CoPtNiSi3 (space group Pmm2, No. 25), uniaxially strained by -1.2% along [100]
functional: MVS
theoretical electronic band gap: 0.00 eV